rhombohedral Zn$_{7}$S$_{2}$Te$_{5}$ [R3m], neutral S vacancy (site 1 of 2), 42 atoms per supercell by HSE06 => calculated widest DOS gap near the Fermi level E$_{F}$ 1.733 eV, calculated gap between the highest occupied and lowest unoccupied levels 1.733 eV
LaPt4Ni [P-31m], neutral La vacancy (next to 6 Ni and 12 Pt), 36-atom cell by HSE06 => density of states N(E) averaged over approximately E$_{F}$ ± 0.4 eV 0.526 states/eV per atom